HSE06 gives SrMgAu2Si2 (P-3m1) (remark: without LO-TO splitting) a top zone-centre optical mode of 280 1/cm.
r2SCAN predicts that HfTi4Mn (C2/m, monoclinic) (-1.2% isotropic strain within the (001) plane) has a DOS near E_F (about ±0.2 eV) of 0.734 states/eV per atom, an E(ε) − E(0) of 3.977 meV per atom and an avg. in-plane stress (+ = tension) of -3.275 GPa.
HSE06 predicts that InGaPAs (Pmm2) (-3.6% uniaxial strain along [001]) has a calculated band gap of 1.24 eV.
rev-vdW-DF2 gives Ba2IrZnN (P4/mmm) (-1% uniaxial strain along [110]) a volume of 25.7 Å³/atom.
PBEsol gives ZrO2 (P42/nmc, tetragonal) (+3% [100]/[001] shear strain) an E(ε) − E(0) of 0.996 meV per atom and a τ_shear of 0.918 GPa.
SevenNet-0 (machine-learned potential) gives Sr2ZnCdO2Se2 (Cm) a lowest zone-center optical phonon frequency (negative if imaginary) of 47.09 1/cm.
MACE-MPA-0 (machine-learned potential) predicts that Ti4SiO (P2/m, monoclinic) (remark: without LO-TO splitting) has a top zone-centre optical mode of 488 1/cm.
v2-sregTM gives ZnIn2SnO6 (R3, rhombohedral) a calculated band gap of 1.50 eV.
r2SCAN gives ordered AlP0.2Sb0.8 (R3m, rhombohedral) (at p = 4.5 GPa) a relative change in volume ΔV/V_0 of -6.319 %.
PBEsol+DMFT predicts that Cr2Mn (Cmcm, orthorhombic) (+1.6% isotropic strain within the (010) plane) has a largest paramagnetic-state d-shell local moment at long times of 0.500 Bohr magnetons, a maximum short-time (τ = 0) d-shell moment of 2.049 Bohr magnetons and a quasiparticle mass enhancement of 1.424.
TASK gives ordered CaS0.75Se0.25 (P4/mmm, tetragonal) a calculated direct gap E_g,dir of 3.604 eV.
PET-OMat-S (machine-learned potential) predicts that BaY3Al8 (P3m1, trigonal) has a bulk modulus K of 65 GPa.
vdW-DF3-opt2 gives BaPdP (P63/mmc) a DOS near E_F (about ±0.2 eV) of 0.672 states/eV per atom.
MACE-MPA-0 (machine-learned potential) predicts that Mn2CoGe (F-43m, cubic) has a volume of 11.9 Å³/atom.
PBEsol gives PdPtGeSi (Pmc21, orthorhombic) (lattice parameters set to CoPtGeSi values) a resistivity ρ at 300 K of 14.2 micro-ohm cm.
PBEsol gives CsAuCl6 (R-3, rhombohedral) (remark: doubtful) a direction-averaged hole mass m_h (harmonic mean) of 4.308 m_0.
PET-OMat-S (machine-learned potential) gives ilmenite-type MnNiO3 (R-3, rhombohedral) (-2% isotropic strain within the (0001) plane) a lowest zone-center optical phonon frequency (negative if imaginary) of 187.3 1/cm.
PBEsol gives ZnTiF6 (Fm-3m, cubic) (remark: without LO-TO splitting) a top zone-centre optical mode of 668 1/cm.
PET-OMat-S (machine-learned potential) gives CaPtPb2O6 (Cmmm) (at 5 GPa) a volume of 14.2 Å³/atom.
vdW-DF-cx predicts that Ca2AuZn2 (Immm, orthorhombic) has a DOS near E_F (about ±0.2 eV) of 0.601 states/eV per atom.
MACE-MPA-0+D3(BJ) (machine-learned potential) predicts that Ac2S2Te (P-3m1) has a volume of 31.4 Å³/atom.
HSE06 predicts that BeZn2Te3 (P3m1, trigonal) (at p = 1 GPa) has a calculated direct gap E_g,dir of 2.771 eV.
GW (G0W0 from PBEsol) predicts that InAl3N4 (R3m) has a calculated direct gap E_g,dir of 2.242 eV.
LDA predicts that LiMgIrSn (F-43m, cubic) has a lowest zone-center optical phonon frequency (negative if imaginary) of 140.1 1/cm.